Calculated properties

[HSE06] F on O's site in amorphous InGaZnO4 of low density (5.53 g/cm³), at an O site originally bonded to In at 2.13 Å, In at 2.16 Å, In at 2.22 Å, In at 2.34 Å (remark: a learned potential made the glass; not checked against measurements; one site in one model): Fermi level, counted upwards from the conduction band minimum, at which the ion takes two electrons and parts into a neutral O vacancy and a distant ion (charge +1) = 0.20 eV